## orthorhombic InZn$_{4}$Y (space group No. 65)
DFT (PBEsol) results
volume: 17.8 Å³ per atom

## rhombohedral AgPd$_{2}$RhMg$_{4}$ (space group No. 166)
vdW-DF3-opt2 results
volume: 16.0 Å³ per atom